Task: estimate the r2SCAN result for MgCo2O4 (space group Fd-3m).
Answer: crystallographic density Dx 5.19 g/cc, signed distance to the hull of all other phases (positive above) -32 meV/atom and cohesive energy of the solid 5.06 eV atom⁻¹

Task: estimate the AMSET without the carriers' screening of phonons (r²SCAN's bands fitted to HSE06's, with spin-orbit coupling) result for CuAu2TaTe4 (space group P-42c).
Answer: relative contribution of polar optical phonons to electron scattering in the pure crystal at 600 K 86 %, AMSET n-type PF_best/PF_worst at 600 K and the optimal doping for the best axis 4.2, maximum n-type power factor along the best axis at 600 K (AMSET) 14.9 μW/(cm K²), electron conductivity σn at 600 K (10¹⁹ electrons/cm³, AMSET) 20 S/cm and AMSET-calculated mobility at 600 K for an electron concentration of 10¹⁹ cm⁻³ 12 cm²/Vs